## AgAl₂F₈Na [P2₁/m, no. 11]
DFT-r2SCAN results
net spin moment: 0.00 μ_B/atom

## Mn₃Nb₇O₁₄ [Cmcm, no. 63]
DFT-r2SCAN results
calculated VBM–CBM gap: 0.00 eV

## P₂Zn [I4₁/amd, no. 141]
DFT-HSE06 results
density ρ: 3.66 g/cm^3
measured: P2Zn (β, monoclinic, P21/c): density = 3.55 g/cm³

## Cu6Mg3Zn4Al4Se16 [P1]
DFT-r2SCAN results
net spin moment: 0.00 μ_B/atom

## AuCsTe [Pmma, no. 51]
HSEsol results
calculated VBM–CBM gap: 1.71 eV

## Ba₃HfO₅ [Amm2, no. 38]
DFT-r2SCAN results
net spin moment: 0.00 μ_B/atom

## AsCo₃GaSiTa₃ [C222₁, no. 20]
DFT-HSE06 results
calculated direct band gap: 1.34 eV

## BaMg₃O₁₂P₂S [P3̄, no. 147]
r2SCAN+rVV10 results
average volume per atom: 11.7 Å3/atom